Task: estimate the r2SCAN result for the (10-10) surface of Ta2RuAl3 (P63/mmc) (13.3 Å film).
Answer: average nearest-neighbor distance ⟨dNN⟩ 2.614 Å, film thickness (nucleus to nucleus) 12.15 Å and shortest nearest-neighbor distance 2.464 Å